CN_ad → Cad + N_ad on the (0001) surface of Ru; rev-vdW-DF2 (remark: not checked against measurements); reaction energy (each species adsorbed separately) -0.95 eV
gaseous NbF4(NCO)⁻, doublet, anion of: tetrafluoro(isocyanato)niobium; ωB97X-D3(BJ); shortest Nb-F distance (center to ligand) 1.884 Å; longest Nb-F distance (center to ligand) 1.964 Å; Nb-N distance 2.126 Å; smallest F-Nb-F angle 89 degrees; largest F-Nb-F angle 127 degrees; smallest F-Nb-N angle 88 degrees
an O vacancy in a stack of amorphous Al2O3 between TaN(001) electrodes, 1.9 Å from the electrode's outer plane at interface 1, at a site bonded to 2 Al + 1 Ta, 8.0×10¹³ per cm²; r2SCAN meta-GGA (remark: one site in one model; includes a wider rearrangement of the stack; another form of the defect shifts it differently; only its sign was checked against measurements); shift of the electron barrier (positive if the effective work function rises) 0.33 eV
polar orthorhombic (Pca21) ZrO2 with Ca on 3.12% of the cation sites and compensating vacancies on 1.56% of the O sites, clamped to the polar phase's (001) plane at 0% biaxial strain, in its own lowest orientation, one quasi-random Zr31CaO63 cell; r2SCAN+rVV10; volume per cation site 34.07 Å³; mean in-plane stress (positive if tensile) 0.0 GPa
SiN(CH₃)₂* + H* → HN(CH₃)₂* + Si* step on the Si-terminated (111) facet of CoSi₂; rev-vdW-DF2 (remark: not checked against measurements); reaction energy (each species adsorbed separately) 0.09 eV
gaseous TiBr3, name: titanium tribromide; r2SCAN-D4//ωB97X-D3(BJ) (remark: not checked against measurements); adiabatic ionization energy 8.38 eV; vertical electron affinity 1.67 eV; adiabatic electron affinity 2.03 eV; anion vertical detachment energy 2.43 eV
gaseous NHBr, name: bromohydridonitrogen; binary-encounter-Bethe (BEB) theory on Hartree-Fock orbitals with an ωB97M-V threshold (remark: not checked against measurements); electron-impact ionization rate coefficient (Maxwellian electrons, kT = 2 eV) 1.4e-16 m³/s; electron-impact ionization rate coefficient (Maxwellian electrons, kT = 3 eV) 1.2e-15 m³/s; electron-impact ionization rate coefficient (Maxwellian electrons, kT = 5 eV) 8e-15 m³/s; electron-impact ionization rate coefficient (Maxwellian electrons, kT = 10 eV) 4.2e-14 m³/s
amorphous ternary oxide containing indium and gallium in a mole ratio of 3 to 1, O atom (bonded to 3 In; 2.55 Å from the defect) at an O vacancy holding one H (charge -1; as H on metal; the missing O was bonded to 4 In; nearest metals Ga at 1.6 Å, In at 2.2 Å, In at 2.3 Å, In at 2.6 Å and In at 3.7 Å); r2SCAN meta-GGA (remark: not checked against measurements; a learned potential made the glass; it may ionize in a larger cell; metals trap two of the electrons, and in HSE06 such forms are almost never as stable as charge +1; without the cell's charged background, about 0.2 eV higher per unit of positive charge; with the core hole its sign may differ); initial-state O 1s binding-energy shift (relative to its element's mean in the defect-free film) -0.70 eV; initial-state O 1s binding-energy shift (relative to the same atom without the defect) -0.22 eV
interstitial W inside the layer in free-standing monolayer WSSe (Janus 2H); r2SCAN+rVV10 (remark: the same atoms are lower as another defect; not checked against measurements); formation energy when neutral (from bcc W) 5.95 eV
SiI/MoSi₂(101̄1) (hexagonal phase, Si termination); RPBE//rev-vdW-DF2 (remark: the same calculation in rev-vdW-DF2 missed its lab check); formation energy (against SiH4(g), HI(g) and H2(g)) -1.27 eV
protonolysis reaction PtCl₂(CO)₂(g) + HCOOH(g) → Pt(HCOO)Cl(CO)₂(g) + HCl(g); ωB97X-D3(BJ); Pt-O distance (new bond in the first product) 2.01 Å; Pt-O Mayer bond order (new bond in the first product) 0.57; Hirshfeld charge on the Pt in the first product 0.37 e; H-Cl distance (new bond in the second product) 1.28 Å; H-Cl Mayer bond order (new bond in the second product) 0.99
H/Si(110) (1 ML, one H on each top Si), Cl atom (in Cl2HMoO2; bonded to Mo; one of 2 alike) of reacted MoO2Cl2 (turned into Cl2HMoO2 (with H from the slab, on Si)), coverage = 0.80/nm2; HSE06 ΔSCF on r2SCAN+rVV10 geometries (remark: its lab check passed, but had no case like this; other products may be lower; less sure, as electrons probably drifted into a level that the hole pulls down; a charge-transfer final state, so the main line may lie higher); core-level Cl 2p3/2 binding energy (from the vacuum level of the adsorbate-free surface, calibrated to one measured line) 203.37 eV
polar orthorhombic HfO₂ [Pca2₁], Ta interstitial defect; r2SCAN with HSE06 band edges (remark: a lower state may be missing; an unsure finite-size correction; such peaks were too low in GaN); emission peak if radiative (hole capture at charge +3) 1.55 eV
adsorbate-free Mo(110), surface Mo atom (bonded to H and 10 Mo, and to S of the adsorbate; 0.1 Å above the adsorbate-free surface's top heavy atom) beside the adsorbed product of the step EtSH → SEt* + H* (EtSH dissociates at a bond to H), coverage = 0.89/nm2; r2SCAN ΔSCF on r2SCAN+rVV10 geometries (remark: its lab check passed, but had no case like this; the product may have lower forms); core-level Mo 3d5/2 binding energy (from the Fermi level, calibrated to one measured line) 227.82 eV; core-level Mo 3d5/2 binding-energy shift (relative to the substrate's own line) -0.07 eV; initial-state part of the Mo 3d5/2 shift (relative to the substrate's own line) 0.00 eV; final-state (screening) part of the Mo 3d5/2 shift (relative to the substrate's own line) -0.07 eV
amorphous ternary oxide containing indium and zinc in a mole ratio of 5 to 1, O atom (bonded to 3 In and 1 Zn; 3.33 Å from the defect) at interstitial H (charge +1; as a hydroxyl; nearest metals In at 2.4 Å, Zn at 2.5 Å, In at 2.6 Å, Zn at 2.9 Å and In at 3.2 Å); HSE06 on r2SCAN geometries (remark: such values missed their lab check; a learned potential made the glass); quadrupole coupling C_Q of ¹⁷O -3.14 MHz
amorphous Si3N4 with 4.3 NH2 and 4.3 NH per nm², reaction Ru(tmm)(CO)3 → Ru(tmm)(CO)2* + CO (Ru(tmm)(CO)3 = tricarbonyl(trimethylenemethane)ruthenium) at a full inhibitor layer of HCOOH (bound by HCOOH + NH2* → CHO2* + NH3; 4.3 per nm²), less one molecule per cell,, 1.16 nm² cell, gas at 10 Pa; transition-state theory on rev-vdW-DF2//r2SCAN+rVV10 (remark: not checked against measurements; an unconfirmed saddle; its edge-sharing tetrahedra may be unusually reactive; one patch of a glass that a learned potential made; the slab has a lower form; with estimated vibrations); log10 of the rate constant of the reaction from the adsorbed state in s⁻¹ (250 °C) -2.1